DFT results

compound, space group, system, method, largest spin moment on one atom [μB]
CrVO4, I41md, "(110) surface, 4.6 Å film", GGA-PBE, 2.625